Simulation summary

r2SCAN meta-GGA gives LaTaO$_{4}$ (lanthanum tantalum oxide) (Cmc2$_{1}$, orthorhombic) a heat of formation of -3.5 eV/atom.
vdW-DF-cx gives EuGe2-type CaSi$_{2}$ a heat of formation of -0.4 eV/atom. When CaSi2 (C12, R-3m) is measured, the formation enthalpy is -151 kJ/mol (298 K).
HSEsol gives CuIn$_{3}$Sb$_{2}$Te$_{2}$ (P-4m2, tetragonal) a net magnetic moment μ of 0.0 μB/atom.
r2SCAN meta-GGA predicts that the W-Mo compound W$_{4}$Mo$_{5}$ (I4/mmm, tetragonal) has a modulus of elasticity in shear of 142 GPa and an elastic modulus of 368 GPa.
r2SCAN+rVV10 gives ordered In$_{0.75}$Ga$_{0.25}$Sb (I-42m, tetragonal) a volumetric mass density of 5.67 g/cc, an energy relative to the most stable decomposition products of 5 meV atom⁻¹ and a cohesive energy per atom of 2.97 eV/atom.
r2SCAN0 predicts that Ba3In4O9 (R32) (remark: without LO-TO splitting) has a maximum zone-center phonon frequency (no LO-TO splitting) of 714 cm-1.
DD-r2SCANH with spin-orbit coupling predicts that Mg$_{2}$SnSiAs$_{4}$ (I-4, tetragonal) has a difference between the lowest direct and fundamental band gaps (E$_{dir}$ − E$_{g}$) in DD-r2SCANH of 0.00 eV.
Boltzmann equation in the hybrid HSE06, with Si's mass set to 118.7 predicts that SiPN3 (P21) (temperature: 300, mass of: Si, mass: 118.7) has a direction-averaged lattice thermal conductivity κ$_{lat}$ at room temperature from the HSE06 phonon BTE with one element's atomic mass altered of 82.75 W m-1 K-1, a lattice thermal conductivity along the most conductive direction at room temperature from the Boltzmann transport equation (HSE06, atomic mass of one element changed) of 92.55 W m-1 K-1, a lowest directional κ$_{L}$ at room temperature from the HSE06 phonon Boltzmann transport equation with one element's mass modified of 74.24 W m-1 K-1, a ratio of maximum to minimum directional lattice thermal conductivity at room temperature from the Boltzmann transport equation with HSE06 and a modified atomic mass for one element of 1.25, an isotopically pure κ$_{lat}$ at room temperature (orientational average, phonon BTE, HSE06, mass substitution on one element) of 86.35 W m-1 K-1 and an average phonon linewidth-to-frequency ratio at room temperature from the HSE06 Boltzmann transport equation with the mass of one element altered of 0.37 %.
r2SCAN meta-GGA gives the Ca-Pd-Al compound Ca$_{2}$Pd$_{3}$Al (R-3m, rhombohedral) a volumetric mass density of 6.22 g/cc, an energy relative to the most stable decomposition products of -30 meV atom⁻¹ and an electronic density of states at the Fermi level N(E$_{F}$) of 0.42 per eV per atom.
r2SCAN meta-GGA gives the Ca-Pd-In compound CaPdIn (P-62m, hexagonal) (spin-orbit: if heavy) a logarithmic average phonon frequency ω$_{log}$ of 10.1 meV, a defect-free London length λ$_{L}$ calculated with r2SCAN, including the spin-orbit correction if any of 52 nm, a clean-limit coherence length (r2SCAN, with any SOC correction) of 685 nm and a r2SCAN λ⟨ω²⟩ with spin-orbit correction where applied of 78 meV².
r2SCAN+rVV10 predicts that BiRuTe (P21/c) has a net magnetic moment μ of 0.0 μB/atom.
r2SCAN meta-GGA gives BaRu2Ge2 (Fddd) a heat of formation of -0.5 eV/atom.
r2SCAN meta-GGA predicts that the (100) surface of Ca-Zn compound CaZn$_{11}$ (I4$_{1}$/amd, tetragonal) has an electron work function of 3.8 eV.
r2SCAN+rVV10 predicts that Ca$_{3}$TeSe$_{2}$ (Immm, orthorhombic) has a bulk modulus K of 49 GPa.
GLLB-SC predicts that MgHgCd2Se4 (I-42m) has a calculated GLLB-SC band gap of 1.65 eV.
r2SCAN meta-GGA gives the (170) surface of TaWB (tantalum tungsten boride) (Cmcm, orthorhombic) a surface energy of 3.7 J m-2.
r2SCAN meta-GGA predicts that the (11-20) surface of Li-Cu compound LiCu$_{6}$ (R-3, rhombohedral) has an electron work function of 3.6 eV.
r2SCAN with the coupling to phonons predicts that ZrNb$_{5}$C$_{4}$ (zirconium niobium carbide) (C2/m, monoclinic) has a r2SCAN electronic specific heat coefficient γ, including any spin-orbit correction of 13.55 mJ/(mol K²).
r2SCAN+rVV10 predicts that the (310) surface of HgCd$_{2}$Se$_{2}$S (Cmc2$_{1}$, orthorhombic) has a surface energy of 0.4 J m-2.
Boltzmann equation in the hybrid HSE06 gives wurtzite-derived Mg$_{2}$SbN$_{3}$ (temperature: 300) a mean phonon thermal conductivity at room temperature from Boltzmann transport with the HSE06 hybrid functional of 41.70 W m-1 K-1, a HSE06 Boltzmann-transport lattice thermal conductivity κ$_{l}$ along the poorest-conducting direction at room temperature of 38.06 W m-1 K-1, a lattice thermal conductivity anisotropy ratio κ$_{max}$/κ$_{min}$ at room temperature (BTE, HSE06) of 1.27, a phonon ⟨Γ/ω⟩ at room temperature (HSE06, BTE) of 0.49 % and an off-diagonal fraction κ$_{OD}$/κ$_{L}$ at room temperature from phonon Boltzmann transport at the HSE06 level of 0.38 %.
r2SCAN+D4 predicts that YB (yttrium boride) (R-3m, rhombohedral) has a heat of formation of -0.4 eV/atom.
r2SCAN+U gives Mg$_{11}$Mn$_{2}$O$_{13}$ (magnesium manganese oxide) (Immm, orthorhombic) a heat of formation of -2.9 eV/atom.
HSE06 hybrid DFT predicts that CaNiAs2O7 (P-1) (temperature: 300) has a four-phonon scattering fraction for heat-carrying phonons at room temperature (BTE, HSE06) of 15.0 % and a phonon MFP at 50% of cumulative κ$_{L}$ at room temperature from the HSE06 Boltzmann transport equation of 10.9 nm.
r2SCAN, from the optical spectrum gives the Np-Rh-Zn compound NpRh$_{4}$Zn$_{3}$ (P4/mmm, tetragonal) a plasma frequency ω$_{p}$ of the free electrons of 3.31 eV.